First-principles data

At the r²SCAN level, Be2SiC2 [P-4m2] shows a ρ_calc of 2.85 g/cm3, a decomposition energy (negative if stable) of 104 meV/atom and a cohesive energy of 5.69 eV per atom.
According to HSE, monoclinic Sr24P13N35 [Cm] has a calculated bandgap energy of 3.08 eV.
According to HSE, ZnHf(BO3)2 [R-3] has a calculated bandgap energy of 6.57 eV.
At the G0W0 from r2SCAN (with r2SCAN's spin-orbit coupling added) level, monoclinic Li8Bi2PdO10 [C2/m] shows a calculated direct bandgap Eg,dir (G0W0 with SOC) of 2.81 eV and a smallest vertical gap minus band gap by single-shot GW including spin-orbit effects of 0.07 eV.
At the r²SCAN level, trigonal Rh2IrPt [P3m1] shows a ρ_calc of 17.28 g/cm3, a decomposition energy (negative if stable) of 13 meV/atom, a cohesive energy of 5.93 eV per atom and a Fermi-level density of states of 1.26 per eV per atom.
According to r²SCAN, Tl2MnSe4 [I-4] has a ρ_calc of 6.32 g/cm3 and a cohesive energy of 2.94 eV per atom.
At the r²SCAN level, GdIr4Be [Cmmm] shows a cell volume per atom of 15.6 Å³ per atom.
According to GGA-PBE, CsRbGa2S4 [C2] has a ρ_calc of 3.16 g/cm3, a decomposition energy (negative if stable) of 15 meV/atom and a cohesive energy of 3.42 eV per atom.